Q: What does r2SCAN give for Hf4InSn [P4/mcc]?
A: The density of states N(E) averaged over approximately E_F ± 0.4 eV is 0.699 states/eV per atom.

Task: estimate the MACE-MPA-0 (machine-learned potential) result for the (100) surface of ordered YSc1.5Ga0.5N3 [C2/m] (20.6 Å thick).
Answer: specific surface energy 0.85 J m⁻²

Q: What does HISS give for the (0001) surface of Pd2TeSe6 [P-31m] (4.8 Å thick)?
A: The calculated lowest direct band-gap energy E_dir is 1.040 eV.

Task: estimate the HSE06 result for the (11-20) surface of MgZn2P2 [P-3m1] (9.8 Å thick).
Answer: calculated band-gap energy 1.29 eV

Task: estimate the r²SCAN+SOC result for a neutral Al-on-Cu antisite (next to 3 Al, 1 Co, 3 Cu and 4 Hf) in Hf2CoCu3Al2 [P3m1] (32-atom cell, from the pure elements) (remark: doubtful: it includes the strain energy of another functional's geometry).
Answer: formation energy E_f -0.10 eV

Q: What does HISS give for a Br-on-O substitution (Br_O) in pyrite IrO2 (with 6.25% bromine)?
A: The density of states N(E) averaged over approximately E_F ± 0.4 eV is 0.291 states/eV per atom.

Q: What does optPBE-vdW give for a neutral Si-on-Cu antisite (Si_Cu) in ordered Ba0.5Ca0.5CuSi [P-3m1] (24-atom cell, chemical potentials of the pure elements) (remark: doubtful: it includes the strain energy of another functional's geometry)?
A: The formation energy E_f is -0.79 eV.

Q: What does r²SCAN+D3(BJ)-ATM give for a Rb-on-Cs substitution (Rb_Cs) (site 2 of 2) in Cs3As2Cl9 [P-3m1] (sublattice concentration 1/6)?
A: The calculated largest E_g near the Fermi energy is 2.699 eV and the calculated HOMO-LUMO energy gap ΔE_HL is 2.699 eV.

Q: What does HSE12s give for a Hf-on-Nb substitution (Hf_Nb) (next to 1 C and 5 N) in Ti5Nb3C2N6 [Pm] (sublattice concentration 1/6)?
A: The density of states N(E) averaged over approximately E_F ± 0.4 eV is 0.306 states/eV per atom.

Q: What does PBEsol+DMFT give for a Sn-on-Co substitution (Sn_Co) in MnCo2Al [Fm-3m] (sublattice concentration 1/16)?
A: The largest screened d-shell local moment in the paramagnetic phase is 3.260 Bohr magnetons and the largest instantaneous d-electron local moment is 3.475 Bohr magnetons.

Task: estimate the r²SCAN+rVV10 result for a neutral S vacancy in In4Se3S [Pm] (32-atom cell).
Answer: calculated largest E_g near the Fermi energy 0.737 eV and calculated HOMO-LUMO energy gap ΔE_HL 0.737 eV

Task: estimate the mBEEF result for a Zn-on-Cu substitution (Zn_Cu) in rhombohedral CuFeO2 (with 25% zinc).
Answer: density of states N(E) averaged over approximately E_F ± 0.4 eV 0.376 states/eV per atom, spin polarisation of the electronic states near the Fermi level -99.59 %, total spin moment m_s of the cell 19 Bohr magnetons and maximum site-projected spin moment 4.084 Bohr magnetons